Calculated properties

[PET-MAD-S 1.6+D3(BJ) (machine-learned potential)] monoclinic WMoSSe3 [Pm, monoclinic], two-dimensional (2D) nanosheet, 1 layer: ΔHf = -0.7 eV atom⁻¹